Crystal; Symmetry; Method; Calculated band gap [eV]
orthorhombic BaCuGe2; Cmcm; r2SCAN; 0.00